DFT results

[HSE06] layer of SiO2 on top of Si3N4, N atom (bonded to 2 Si at 1.62 to 1.65 Å with an angle of 135°; 3.4 Å from the defect's centre; 2.6 Å into the amorphous Si3N4 from the interface) at a Si dangling bond (backed by two N and one O) with As in place of the Si (charge -1; spin moment 1 μB; 0.1 Å into the amorphous Si3N4 from the interface) in a stack (remark: one small model of the interface): q_IAO(N) in the ground state = -1.17 e